Simulation summary

Formula	Space group	Case	Theory	Remark	Result
tetragonal Al7As5Sb2	I-4m2, no. 119	-	DFT-r2SCAN	-	unit cell dimension a 4.119 Å; unit cell dimension c 40.69 Å
BaSr5ZrO8	Immm	-	DFT-PBEsol	-	Debye characteristic temperature from elastic data 420.9 K
Ti3SiC	Pnma	(001) surface, 17.6 Å film	DFT-r2SCAN	-	electronic DOS in a window of about ±0.2 eV centered on the Fermi energy 0.705 states/eV per atom
(010) monoclinic Au2GaTe3 surface	Cc, no. 9	13.1-Å-thick slab	DFT-PBEsol	-	surface energy γ 0.34 J/m2
hexagonal Sr3Ni	P6322, no. 182	-	DFT (LDA)	doubtful: it includes the strain energy of another functional's geometry	formation energy from the elements 0.03 eV per atom
Sr3In4Ge2	C2/m	(110) surface, 17.2 Å film	DFT-HSE06	-	WF 3.42 eV
orthorhombic EuNiSi2	Cmcm, no. 63	Sr at the Eu position (Sr_Eu), 1 of 8 replaced	MACE-MPA-0 (machine-learned potential)	not the ground state	substitution energy 0.68 eV
TiNiCuAl	F-43m	(110) surface, 10.4 Å film	DFT-r2SCAN	-	mean NN distance 2.492 Å; extent of the slab's atomic coordinates along the surface normal 8.430 Å; minimum nearest-neighbour distance 2.407 Å